First-principles data

Formula	Space group	System	Method	Remark	Result	expt.
sodium tantalum bismuth oxide Na<sub>2</sub>TaBiO<sub>6</sub>	R3, No. 146	2 GPa	DFT-r2SCAN	-	mean atomic volume 12 Å3/atom	-
Ir3Ga	P4/mmm	-	DFT-r2SCAN	-	mean atomic volume 14 Å3/atom	-
PbCdAsSb	Cc, No. 9	-	TM	doubtful: it includes the strain energy of another functional's geometry	formation energy per atom 0.2 eV/atom	-
scandium indium oxide ScIn<sub>3</sub>O<sub>6</sub>	P-6m2, No. 187	-	DFT-PBEsol	-	static relative permittivity 21	-
ordered Mg<sub>0.5</sub>Zn<sub>0.5</sub>Te	Pmc2<sub>1</sub>, No. 26	(100) plane strained biaxially by -2.4%	DFT-PBEsol	-	energy relative to the unstrained structure 7.698 meV per atom; average in-plane stress (σ<sub>xx</sub> + σ<sub>yy</sub>)/2 (tensile > 0) -1.629 GPa	-
Mo-Al compound MoAl<sub>2</sub>	Cmmm, No. 65	-	DFT-r2SCAN	-	mean atomic volume 15 Å3/atom	-
Fe-Rh compound Fe<sub>5</sub>Rh	C2/m, No. 12	-	DFT-PBEsol	without LO-TO splitting	highest phonon wavenumber at q = 0 (without LO–TO splitting) 313 cm^-1	-
Zr-Ni-Sn compound Zr<sub>2</sub>Ni<sub>2</sub>Sn	Cmmm, No. 65	-	DFT-HSE06	-	softest optical mode frequency at q = 0 (negative if unstable) 91.86 cm^-1	-
AlNH<sub>2</sub>	Cm, No. 8	lattice parameters set to GaNH<sub>2</sub> values	HSE06+D3(BJ)	-	calculated lowest direct bandgap 5.659 eV	-
aluminum indium vanadium oxide AlInV<sub>2</sub>O<sub>8</sub>	C2/m, No. 12	-	DFT-r2SCAN	-	average distance between In and its 6 nearest neighbours 2.178 Å; average distance between Al and its 6 nearest neighbours 1.908 Å	-
KTlBa2Br6	R3	-	DFT-HSE06	without LO-TO splitting	highest phonon wavenumber at q = 0 (without LO–TO splitting) 128 cm^-1	-
MgSc3C	Pm-3m	-	DFT-PBEsol	-	mean atomic volume 19 Å3/atom	-
copper silicide Cu<sub>3</sub>Si	P4/mmm, No. 123	-	LDA (VWN)	-	mean density of states in a window of roughly ±0.2 eV centred on E<sub>F</sub> 0.258 states/eV per atom; ⟨v<sub>F</sub>⟩ 8.723 10⁵ m/s	-
potassium gallium silicide KGaSi	P-6m2, No. 187	-	DFT-PBEsol	-	isotropic shear modulus μ (Hill approximation) 25.65 GPa; VRH-averaged elastic modulus E 62.00 GPa; c<sub>11</sub> 118.2 GPa; c<sub>12</sub> 31.09 GPa; c<sub>13</sub> 3.97 GPa	-
Sc2Se3	Immm	-0.5% uniaxial strain along [010]	DFT-HSE06	-	calculated VBM–CBM gap 1.5 eV	unstrained Sc2Se3 (Fddd): band gap 2.13 eV
CoN	F-43m	-1.5% uniaxial strain along [110]	DFT-HSE06	-	mean density of states in a window of roughly ±0.2 eV centred on E<sub>F</sub> 0.589 states/eV per atom; ⟨v<sub>F</sub>⟩ 5.803 10⁵ m/s; energy relative to the unstrained structure -0.623 meV per atom; uniaxial stress (tension positive) 0.422 GPa	-